compound; system; method; remark; result
InGaZnO₄ (amorphous, quench rate = 3 K/ps); "O atom (bonded to 1 In, 1 Ga and 1 Zn; 3.74 Å from the defect) at interstitial H (charge -1; as a hydroxyl; nearest metals In at 2.5 Å, In at 2.5 Å, In at 2.7 Å, Zn at 2.8 Å and Zn at 2.8 Å)"; r²SCAN; "such values missed their lab check; a learned potential made the glass; it may ionize in a larger cell; metals trap two of the electrons, and in HSE06 such forms are almost never as stable as charge +1; includes a lasting rearrangement of the glass"; "nuclear quadrupole coupling constant C_Q of ¹⁷O 5.50 MHz; η (EFG) 0.55"
amorphous oxide with a metal composition of In:Ga:Zn = 4:2:3; "O atom (bonded to 2 In, 1 Ga and 1 Zn; 3.15 Å from the defect) at an O vacancy holding one H (charge +1; as H on metal; the missing O was bonded to 3 In; nearest metals In at 2.1 Å, In at 2.2 Å, In at 2.4 Å, In at 3.1 Å and In at 3.2 Å)"; HSE06 on r2SCAN geometries; "such values missed their lab check; a learned potential made the glass; the sign means little, as η is near 1"; nuclear quadrupole coupling constant C_Q of ¹⁷O -2.68 MHz
amorphous In-Ga-Zn oxide (In:Ga:Zn = 4:1:1); O atom (bonded to 3 In and 1 Zn at 1.89 to 2.21 Å), defect-free, quenched sample 3; r²SCAN; "such values missed their lab check; a learned potential made the glass; the sign means little, as η is near 1"; "nuclear quadrupole coupling constant C_Q of ¹⁷O -2.28 MHz; η (EFG) 0.95"
amorphous In-Ga-Zn oxide (In:Ga:Zn = 2:1:2); "O atom (bonded to 2 In, 1 Ga and 1 Zn; 2.76 Å from the defect) at an O vacancy (charge 0; the missing O was bonded to 2 Ga and 1 Zn; nearest metals Ga at 1.4 Å, Ga at 1.7 Å, Zn at 2.0 Å, Zn at 3.0 Å and In at 3.2 Å)"; LAK on r2SCAN geometries; "such values missed their lab check; a learned potential made the glass"; nuclear quadrupole coupling constant C_Q of ¹⁷O -2.46 MHz